First-principles data

Calculations on CuCaAs(10-12) (#194) with r²SCAN yield a valence band maximum below the vacuum level of 3.38 eV.